DFT results

Within r²SCAN+rVV10, wurtzite AlN with 6.25% Zn on the cation sublattice compensated by V_N on 2.08% of N sites (stress-free, one quasi-random Al45Zn3N47 cell, uniform polarization reversal through the layered hexagonal structure) is found to have a P_s = ΔP/2 along the c axis of 128.7 μC/cm², a mean anion displacement relative to the cations of 1.160 Å and a Z* of an anion averaged over its travel of -2.98 e.
Within binary-encounter-Bethe (BEB) theory on Hartree-Fock orbitals with an ωB97M-V threshold, gaseous B(vinyl) (name: vinylboron) (remark: not checked against measurements) is found to have a maximum total ionisation cross section by electron impact of 7.00 Å² and an electron energy at the peak of the ionisation cross section of 67 eV.